Computed values

| compound | theory | remark | adatom–Co bond length (shortest) at the lowest-barrier diffusion transition state [Å] | Δz from the clean surface's topmost atom, at the saddle point of the hop with the lowest activation energy [Å] | Bader charge at the saddle point of the lowest-barrier hop [e] | adatom local spin magnetic moment, magnitude, by Hirshfeld analysis at the saddle of the minimum-barrier hop [μ_B] |
|---|---|---|---|---|---|---|
| lone Ru adatom on the Bi-alloyed Co(0001) surface, with Bi in 25% of top-layer sites | RPBE | the added element's arrangement is assumed | 2.24 | 0.56 | -0.23 | 1.49 |